{"compound": "the reaction chd* → cyclo[CH2CHCHCHCHCH]* + H* on Ru(0001) precovered with 1.3 cod per nm²", "system": "1.59 nm² cell, chd: 1,3-cyclohexadiene, cod: 1,5-cyclooctadiene", "method": "rev-vdW-DF2", "remark": "this method missed its lab check on clean surfaces' barriers; an adsorbed state may be short-lived; the top lies below the separated reactants or products", "activation energy from the adsorbed reactant [eV]": -0.01}